Computed values

Compound, Space group, Functional, Remark, E_form [eV atom⁻¹]
GaInY, P3m1, r²SCAN, doubtful: it relaxed to a cell whose proportions differ from the given one's by over 8%, -0.6
ordered In0.5Ga0.5, Fd-3m, HSE06, doubtful: it includes the strain energy of another functional's geometry, 0.1
Cd2CuO6Zn3, R3, LDA, doubtful: it includes the strain energy of another functional's geometry, -1.3
MnO4Pd, P-1, r²SCAN+rVV10, -, -1.2
GeLaOPd, P4/nmm, optPBE-vdW, -, -1.6
Ag4Ta2AsPO12, P1, SevenNet-l3i5 (machine-learned potential), -, -1.6
Cu2Ga3NiZr3, P-62m, PBEsol, -, -0.6
Co2GeLaP, I4mm, PBEsol, -, -0.9
NaGaSeTe, I212121, rev-vdW-DF2, doubtful: it includes the strain energy of another functional's geometry, -0.7
ordered Hf0.75Zr0.25C, P4/mmm, r²SCAN, -, -1.1
As3Ga3InN, Cm, PBEsol, -, -0.1
ordered Hg0.75Zn0.25Se, R3m, PET-OMat-S (machine-learned potential), -, -0.3
ordered Mg0.25Cd0.75S, C2/m, TM, doubtful: it includes the strain energy of another functional's geometry, -0.8
Br4Cs2InNa, P2/m, LDA, doubtful: it includes the strain energy of another functional's geometry, -1.6
BPd2, Pnnm, r²SCAN-L, -, -0.2
AsCdSe3, R-3, mBEEF, doubtful: it includes the strain energy of another functional's geometry, -0.2
SiSrY, P4/nmm, MS-B86bl, doubtful: it includes the strain energy of another functional's geometry, -0.4
BaRu2S4O2, C2, HSE06, doubtful: it includes the strain energy of another functional's geometry, -0.8
SnGe5, Imm2, LDA, -, 0.0
ordered In0.5Ga0.25Al0.25Sb, Pm, optB88-vdW, -, -0.1
ordered Ge0.75Si0.25, P-3m1, PBEsol+SOC, -, 0.0
Cu4P2Sr, R-3m, PBEsol, -, -0.4
AgCu2GaS4, I-42m, PBEsol, -, -0.4
AgRhRu4, P-6m2, PET-MAD-S 1.6 (machine-learned potential), -, 0.1
CuSn, P6/mmm, HSE06, doubtful: it includes the strain energy of another functional's geometry, 0.1
Hf5O6Zr, P-6, HSE06, -, -2.7
InMgSrZn, R3m, HSE06, -, -0.2
LiO6RuY2, P21/c, r²SCAN, not the ground state, -2.7
Fe2Li3Nb3OsSn3, Imm2, r²SCAN, -, -0.2
MgO4SiZn, Cmc21, r²SCAN, -, -2.4
ordered Mg0.25Cd0.5Hg0.25S, Amm2, r²SCAN, -, -0.9
CN3NbTi3, P4/mmm, SevenNet-l3i5 (machine-learned potential), -, -1.4